First-principles data

compound, symmetry, system, theory, remark, result
CdZn2Sn, F-43m, -, r²SCAN+D3(BJ), -, mean Fermi velocity 10.99 10⁵ m/s
LaBiTi₂O₆, #123, under 12 GPa, PW91, -, density of states within about 0.2 eV of the Fermi level 0.555 states/eV per atom
SrHfS₃, #221, -, DFT-PBEsol, -, density 5.040 g/cm³; mean distance to the nearest neighbour 2.666 Å; lattice constant a 4.924 Å; mean distance from the S site to its 2 nearest neighbours 2.462 Å
ordered Ge₀.₅Si₀.₅O₂, #164, -, MACE-MPA-0 (machine-learned potential), -, volume 19.2 Å³ per atom
WSSe, #164, -, vdW-DF-cx, -, volume 19.0 Å³ per atom
TiNbNi₃Al₃, #160, -, PET-OMat-S (machine-learned potential), -, lowest optical phonon at the zone centre (negative if imaginary) 82.96 cm⁻¹
ordered Mg₀.₂₅Zn₀.₇₅O, #221, -, DFT-PBE, -, formation energy -1.65 eV per atom
Ca2HfSnO6, P4/mmm, -, HSE06@PBE, -, computed band gap 4.61 eV
Ni₆MoSi₆, #191, -, DFT (r2SCAN), -, lowest optical phonon at the zone centre (negative if imaginary) -55.29 cm⁻¹
Hf₂GeO₆, #164, -, DFT-PBEsol, doubtful, mean electron effective mass 0.84 electron masses
Mo₃ReS₈, #25, under biaxial strain of -1.5% in the (010) plane, PBE+D3(BJ), -, volume 16.7 Å³ per atom
InGaAsSb, #160, under biaxial strain of +3% in the (0001) plane, PET-OMAD-S (machine-learned potential), -, volume 29.8 Å³ per atom
ordered AlP₀.₅Sb₀.₅, #156, -0.5% [112̄0] uniaxial strain, HSE06@PBE, -, computed band gap 0.91 eV
antiferroelectric orthorhombic PbHfO₃, -, -1% [010] uniaxial strain, DFT-PBE, -, longest distance from Hf to its first shell of neighbours 2.165 Å; mean transverse strain 0.313 %
HfNbC₂, #123, -, DFT-PBEsol, -, lowest optical phonon at the zone centre (negative if imaginary) 192.4 cm⁻¹
ordered In₀.₃₇₅Ga₀.₆₂₅N, #6, under biaxial strain of +1% in the (001) plane, MACE-MPA-0 (machine-learned potential), -, "energy relative to the unstrained cell 2.122 meV/atom; mean in-plane stress, positive in tension 2.556 GPa"